Simulation summary

* MgCoF₄ [Cmmm, #65]: GGA-PBEsol highest spin moment of any atom 2.684 Bohr magnetons